compound  case  method  remark  mode kinetic energy fraction on N at 1.78 Å from the defect's Si  mode kinetic energy fraction on the defect Si  mode kinetic energy fraction on N at 1.76 Å from the defect's Si  mode kinetic energy fraction on N at 1.80 Å from the defect's Si  mode kinetic energy fraction on N at 1.77 Å from the defect's Be  mode kinetic energy fraction on N at 1.79 Å from the defect's Si
hexagonal GaN  Si_Ga–Be_Ga complex, charge 0, Cs symmetry, local vibrational mode: the 2nd highest of 9, mainly a stretch of N-Si  r²SCAN  may lie within the host's longitudinal optical band  0.56  0.13  0.04  0.04  0.02  0.02